Computed values

Q: What does r2SCAN+rVV10 give for monoclinic NpBi2Tl3Se6 [C2/m, #12]?
A: The mean Bader charge (Tl) is 0.55 e, the mean Bader charge (Bi) is 1.14 e, the mean Bader charge (Np) is 1.78 e and the mean Bader charge (Se) is -0.96 e.

Q: What does DFT (r2SCAN) give for Y7Ni2S2 [Imm2]?
A: The plasma frequency is 1.87 eV, the rms Fermi velocity is 2.24 ×10⁵ m/s, the resistivity times mean free path is 35.1 ×10⁻¹⁶ Ω m², the lowest plasma frequency is 1.05 eV, the highest plasma frequency is 2.81 eV and the resistivity times mean free path along best axis is 16.8 ×10⁻¹⁶ Ω m².